Computed values

Q: What does r2SCAN+rVV10 give for the 6-cation-layer rutile (P42/mnm) TiO2(100) slab in vacuum (2×2 supercell, 3 NH3 adsorbed on each surface per 54 Å² cell) (remark: not checked against measurements)?
A: The mean bond length of NH3 bound to 1 cation (at the surface) is 2.26 Å, the mean Bader charge of NH3 bound to 1 cation (at the surface) is 0.07 e, the mean bond length of O bound to 2 cations (at the surface) is 1.87 Å, the mean Bader charge of O bound to 2 cations (at the surface) is -1.14 e, the mean bond length of O bound to 3 cations (at the surface) is 1.98 Å and the mean Bader charge of O bound to 3 cations (at the surface) is -1.20 e.

Q: What does r2SCAN+rVV10 give for a substrate-free film of 8 cation planes cut parallel to (100) from a halite-type MgO crystal (Fm-3m) (2×2 supercell, 1 NH3 adsorbed on each surface per 35 Å² cell) (remark: not checked against measurements)?
A: The mean bond length of NH3 bound to 1 cation (at the surface) is 2.24 Å, the mean Bader charge of NH3 bound to 1 cation (at the surface) is -0.02 e, the mean bond length of O bound to 5 cations (at the surface) is 2.10 Å and the mean Bader charge of O bound to 5 cations (at the surface) is -1.67 e.

Q: What does r2SCAN+rVV10 give for an unsupported ultrathin film of alpha-phase Al2O3 (corundum, R-3c) consisting of 6 cation layers parallel to (11-20) (orientation given for a 4.8 × 4.8 × 13.0 Å bulk cell, each surface carrying 2 adsorbed NH3 per 36 Å²) (remark: not checked against measurements)?
A: The mean bond length of NH3 bound to 1 cation (at the surface) is 2.00 Å, the mean Bader charge of NH3 bound to 1 cation (at the surface) is -0.03 e, the mean bond length of O bound to 2 cations (at the surface) is 1.80 Å, the mean Bader charge of O bound to 2 cations (at the surface) is -1.58 e, the mean bond length of O bound to 3 cations (at the surface) is 1.87 Å and the mean Bader charge of O bound to 3 cations (at the surface) is -1.65 e.